PBE0 run on β-gallia (C2/m), pair made of a F dopant on an O site and an In dopant on a Ga site finished: binding energy for (F(O)–In(Ga))¹⁺ formed from F(O)¹⁺ + In(Ga)⁰ (positive if bound) = 0.00 eV
DFT-HSE06 run on c-boron nitride, pair made of a C dopant on a B site and a Mg dopant on a B site finished: binding energy for (C(B)–Mg(B))¹⁺ formed from C(B)¹⁺ + Mg(B)⁰ (positive if bound) = 0.29 eV, binding energy for (C(B)–Mg(B))⁰ formed from C(B)¹⁺ + Mg(B)¹⁻ (positive if bound) = 0.80 eV, binding energy for (C(B)–Mg(B))²⁻ formed from C(B)¹⁻ + Mg(B)¹⁻ (positive if bound) = 0.06 eV
DFT-HSE06 run on rutile (titania), pair made of a F dopant on an O site and a vacancy on the Ti sublattice (remark: sensitive to the host's soft mode; F_O–v_Ti can rearrange into a lower defect) finished: binding energy for (F(O)–V(Ti))³⁻ formed from F(O)¹⁺ + V(Ti)⁴⁻ (positive if bound) = 0.34 eV
DFT-HSE06 run on HfZrO4 (Pc), vacancy of Hf next to interstitial H, an ordered alloy (remark: the host may rearrange around v_Hf–H_i(+2); a lower state of v_Hf–H_i(+2) may be missing; v_Hf(0) can rearrange into a lower defect; the host may rearrange around v_Hf(0); v_Hf can rearrange into a lower defect) finished: binding energy for (V(Hf)–H(i))²⁺ formed from V(Hf)⁰ + H(i)¹⁺ + h⁺ (positive if bound) = 1.60 eV
DFT-HSE06 run on 4H-SiC (P63mc), Ga on Si's site next to P on Si's site finished: binding energy for Fermi energy at the valence band edge (positive if bound) = 0.29 eV, binding energy for Fermi energy at mid-gap (positive if bound) = 0.51 eV, binding energy for Fermi energy at the conduction band edge (positive if bound) = 0.51 eV, binding energy for neutral defects (positive if bound) = 3.43 eV
PBE0 run on α-quartz SiO2 (P3221), As on Si's site next to C on O's site (remark: As_Si–C_O can rearrange into a lower defect) finished: binding energy for (As(Si)–C(O))⁰ formed from As(Si)⁰ + C(O)⁰ (positive if bound) = 3.35 eV, binding energy for (As(Si)–C(O))¹⁻ formed from As(Si)¹⁻ + C(O)⁰ (positive if bound) = 2.41 eV
PBE0 run on wurtzite beryllia, pair made of a F dopant on an O site and a vacancy on the Be sublattice finished: binding energy for (F(O)–V(Be))²⁺ formed from F(O)¹⁺ + V(Be)¹⁺ (positive if bound) = 0.27 eV, binding energy for (F(O)–V(Be))¹⁺ formed from F(O)¹⁺ + V(Be)⁰ (positive if bound) = 1.22 eV, binding energy for (F(O)–V(Be))⁰ formed from F(O)¹⁺ + V(Be)¹⁻ (positive if bound) = 1.83 eV, binding energy for (F(O)–V(Be))¹⁻ formed from F(O)¹⁺ + V(Be)²⁻ (positive if bound) = 2.44 eV, binding energy for (F(O)–V(Be))³⁻ formed from F(O)¹⁻ + V(Be)²⁻ (positive if bound) = -0.19 eV
DFT-HSE06 run on monoclinic ZrO2 (P21/c), La on Zr's site next to Y on Zr's site (remark: the host may rearrange around La_Zr–Y_Zr(+2); the host may rearrange around La_Zr(+2); the host may rearrange around Y_Zr(+1)) finished: binding energy for Fermi level at the host's own trapped hole's level (positive if bound) = 0.89 eV
DFT-r2SCAN run on monoclinic hafnium dioxide (P21/c), pair made of a N dopant on an O site and F at an interstitial site (remark: N_O–F_i(+3) can rearrange into a lower defect; the host may rearrange around N_O–F_i(+3); N_O–F_i can rearrange into a lower defect; F_i can rearrange into a lower defect) finished: binding energy for (N(O)–F(i))³⁺ formed from N(O)⁴⁺ + F(i)¹⁻ (positive if bound) = 2.38 eV
DFT-r2SCAN run on C (Fd-3m), S on C's site next to S on C's site (remark: S_C–S_C(+3) may not be converged) finished: binding energy for (S(C)–S(C))³⁺ formed from S(C)¹⁺ + S(C)²⁺ (positive if bound) = -2.06 eV
DFT-r2SCAN run on C-type yttrium(III) oxide, pair made of a N dopant on an O site and a Si dopant on an Y site finished: binding energy for (N(O)–Si(Y))⁴⁺ formed from N(O)³⁺ + Si(Y)¹⁺ (positive if bound) = 1.48 eV, binding energy for (N(O)–Si(Y))³⁺ formed from N(O)²⁺ + Si(Y)¹⁺ (positive if bound) = 1.25 eV, binding energy for (N(O)–Si(Y))²⁺ formed from N(O)¹⁺ + Si(Y)¹⁺ (positive if bound) = 1.35 eV, binding energy for (N(O)–Si(Y))¹⁺ formed from N(O)⁰ + Si(Y)¹⁺ (positive if bound) = 0.86 eV, binding energy for (N(O)–Si(Y))⁰ formed from N(O)¹⁻ + Si(Y)¹⁺ (positive if bound) = 0.96 eV, binding energy for (N(O)–Si(Y))²⁻ formed from N(O)¹⁻ + Si(Y)¹⁻ (positive if bound) = 0.52 eV
DFT-HSE06 run on silicon (Si), pair made of substitutional Sn and substitutional Sn finished: binding energy for (Sn(Si)–Sn(Si))⁰ formed from Sn(Si)⁰ + Sn(Si)⁰ (positive if bound) = -0.09 eV
DFT-r2SCAN run on gallium(III) nitride (GaN), pair made of a C dopant on a N site and F at an interstitial site (remark: C_N–F_i can rearrange into a lower defect; F_i can rearrange into a lower defect) finished: binding energy for (C(N)–F(i))⁰ formed from C(N)⁰ + F(i)⁰ (positive if bound) = 1.74 eV, binding energy for (C(N)–F(i))²⁻ formed from C(N)¹⁻ + F(i)¹⁻ (positive if bound) = -0.33 eV
PBE0 run on InGaZnO4 (P2/m), Si on Ga's site next to a vacancy of In, an ordered alloy (remark: Si_Ga–v_In(+1) can rearrange into a lower defect; the host may rearrange around Si_Ga–v_In(+1); Si_Ga–v_In can rearrange into a lower defect; the host may rearrange around v_In(0)) finished: binding energy for (Si(Ga)–V(In))¹⁺ formed from Si(Ga)¹⁺ + V(In)⁰ (positive if bound) = 0.34 eV
DFT-r2SCAN run on MgO (Fm-3m), Ga on Mg's site next to a vacancy of O finished: binding energy for (Ga(Mg)–V(O))³⁺ formed from Ga(Mg)¹⁺ + V(O)²⁺ (positive if bound) = -0.74 eV, binding energy for (Ga(Mg)–V(O))²⁺ formed from Ga(Mg)¹⁺ + V(O)¹⁺ (positive if bound) = -0.26 eV, binding energy for (Ga(Mg)–V(O))¹⁺ formed from Ga(Mg)¹⁺ + V(O)⁰ (positive if bound) = 0.90 eV, binding energy for (Ga(Mg)–V(O))⁰ formed from Ga(Mg)⁰ + V(O)⁰ (positive if bound) = 1.31 eV, binding energy for (Ga(Mg)–V(O))¹⁻ formed from Ga(Mg)¹⁻ + V(O)⁰ (positive if bound) = 0.87 eV
PBE0 run on aluminum nitride (AlN), pair made of a C dopant on a N site and a Ti dopant on an Al site finished: binding energy for (C(N)–Ti(Al))¹⁺ formed from C(N)⁰ + Ti(Al)¹⁺ (positive if bound) = 0.21 eV, binding energy for (C(N)–Ti(Al))⁰ formed from C(N)¹⁻ + Ti(Al)¹⁺ (positive if bound) = 1.22 eV, binding energy for (C(N)–Ti(Al))¹⁻ formed from C(N)¹⁻ + Ti(Al)⁰ (positive if bound) = 0.08 eV